Computed values

1. YCuSnS3 in Ama2: HSE06 hybrid DFT high-frequency relative permittivity 7.44, index of refraction (n) 2.73, birefringence Δn 0.099, sub-bandgap reflectance 0.215, electronic polarizability 21.6 Å³ per formula unit